Relaxed structures from a DFT study of the reaction AlH3(N(CH3)3)* → AlH3* + N(CH3)3* on Al-terminated Al3Ti(110) precovered with 6.4 I per nm²

They can include metastable forms and reference structures, such as a clean host or a free molecule. Learned potentials proposed many of the starting structures, and made any amorphous part.

A slab (Al66I9Ti18), relaxed in rev-vdW-DF2 with the first 48 atoms held:
93
Lattice="10.842 0 0 -2.7105 12.9145 0 0 0 27.5" pbc="T T F"
Al 1.355 2.152 6
Al 4.066 2.152 6
Al 6.776 2.152 6
Al 9.487 2.152 6
Al -1.355 6.457 6
Al 1.355 6.457 6
Al 4.066 6.457 6
Al 6.776 6.457 6
Al -1.355 10.762 6
Al 1.355 10.762 6
Al 4.066 10.762 6
Al 6.776 10.762 6
Al 0 0 7.355
Ti 2.711 0 7.355
Al 5.421 0 7.355
Ti 8.132 0 7.355
Ti 0 4.305 7.355
Al 2.71 4.305 7.355
Ti 5.421 4.305 7.355
Al 8.132 4.305 7.355
Al 0 8.61 7.355
Ti 2.711 8.61 7.355
Al 5.421 8.61 7.355
Ti 8.131 8.61 7.355
Al 1.355 2.152 8.71
Al 4.066 2.152 8.71
Al 6.776 2.152 8.71
Al 9.487 2.152 8.71
Al -1.355 6.457 8.71
Al 1.355 6.457 8.71
Al 4.066 6.457 8.71
Al 6.776 6.457 8.71
Al -1.355 10.762 8.71
Al 1.355 10.762 8.71
Al 4.066 10.762 8.71
Al 6.776 10.762 8.71
Ti 0 0 10.066
Al 2.711 0 10.066
Ti 5.421 0 10.066
Al 8.132 0 10.066
Al 0 4.305 10.066
Ti 2.71 4.305 10.066
Al 5.421 4.305 10.066
Ti 8.132 4.305 10.066
Ti 0 8.61 10.066
Al 2.711 8.61 10.066
Ti 5.421 8.61 10.066
Al 8.131 8.61 10.066
Al 1.345 2.137 11.362
Al 6.777 2.124 11.387
Al 9.495 2.135 11.362
Al 4.053 2.154 11.416
Al -1.355 6.485 11.386
Al 1.369 6.457 11.416
Al 4.079 6.474 11.364
Al 6.771 6.474 11.361
Al -1.341 10.773 11.368
Al 1.355 10.76 11.372
Al 4.051 10.752 11.369
Al 6.777 10.761 11.428
Ti 0.011 4.32 12.731
Ti 5.411 4.291 12.729
Ti 2.691 0.031 12.832
Ti 8.108 0.001 12.833
Ti 2.732 8.578 12.829
Ti 8.157 8.603 12.835
Al 5.389 0.024 12.896
Al 2.711 4.307 12.944
Al 0.035 8.585 12.895
Al 5.454 8.606 12.926
Al 8.099 12.913 12.919
Al 8.133 4.305 12.964
Al 1.373 2.156 14.031
Al 9.454 2.166 14.011
Al 6.718 2.281 14.041
Al -1.296 6.332 14.039
Al 6.806 6.439 14.014
Al 4.047 6.452 14.038
Al -1.414 10.694 13.98
Al 1.357 10.761 13.993
Al 4.126 10.825 13.98
Al 4.051 2.214 14.237
Al 1.371 6.398 14.235
Al 6.776 10.757 14.252
I 7.362 0.649 15.977
I 8.913 7.963 15.979
I 2.936 9.528 15.986
I -0.226 11.993 15.986
I -0.025 2.418 16.335
I 5.451 6.199 16.342
I 3.939 2.502 16.831
I 1.486 6.099 16.826
I 6.777 10.758 16.886
